Calculated properties

Q: What does vdW-DF2 give for BH$_{3}$ on Ru(0001)-(1×1)-H with H in fcc hollow sites (undissociated, 0.99 molecules/nm²) (remark: a bond of the surface opens)?
A: The shortest H-Ru bond length between adsorbate and surface is 1.82 Å.